First-principles data

MoRu11 in Pmm2, ε_[100] = +1%, uniaxial; MS2; average DOS within approximately ±0.4 eV of the Fermi level 0.794 states/eV per atom; E_strained − E_unstrained 2.102 meV atom⁻¹; uniaxial stress (+ tensile, − compressive) 4.912 GPa
NbSSe in P-6m2, ε_biax = +1.5% in the (0001) plane; PBE+D3(BJ) (remark: doubtful); average DOS within approximately ±0.4 eV of the Fermi level 0.699 states/eV per atom
MgCu7O8 in Pm; GGA-PBEsol; average DOS within approximately ±0.4 eV of the Fermi level 0.963 states/eV per atom
HfO8Ru2Ti in P2/m; GGA-PBEsol; average DOS within approximately ±0.4 eV of the Fermi level 0.645 states/eV per atom
B6La3Ru8 in Fmmm; r²SCAN; average DOS within approximately ±0.4 eV of the Fermi level 0.647 states/eV per atom
MoNb2S8W in Pmm2; r²SCAN; average DOS within approximately ±0.4 eV of the Fermi level 0.398 states/eV per atom
Au2In3Pd in Cmmm, ε_biax = -2% in the (100) plane; GGA-PBE (remark: doubtful); average DOS within approximately ±0.4 eV of the Fermi level 0.373 states/eV per atom
Li13Sn5 in P-3m1, +1.6% uniaxial strain along [1-100]; GGA-PBE; average DOS within approximately ±0.4 eV of the Fermi level 0.190 states/eV per atom
AlEuP2Zn in P2/m; GGA-PBEsol (remark: doubtful); average DOS within approximately ±0.4 eV of the Fermi level 0.489 states/eV per atom; spin polarization near EF 44.71 %
Al8Cu2IrNi5 in Cmmm, +2% biaxial (001) strain at constant perpendicular cell length; r²SCAN; average DOS within approximately ±0.4 eV of the Fermi level 0.359 states/eV per atom; E_strained − E_unstrained 12.03 meV atom⁻¹; mean in-plane stress (negative in compression) 7.488 GPa
CoNb3Ni4Si4 in Pm; r²SCAN; average DOS within approximately ±0.4 eV of the Fermi level 0.673 states/eV per atom
C4Ge2Pb3Sn3 in P3m1; GGA-PBE; average DOS within approximately ±0.4 eV of the Fermi level 0.216 states/eV per atom